Computed values

We ran PBE+D3 on ordered InAl0.25Ga0.75O3 (R3) (remark: doubtful: it includes the strain energy of another functional's geometry) and found that its formation energy is -1.9 eV/atom.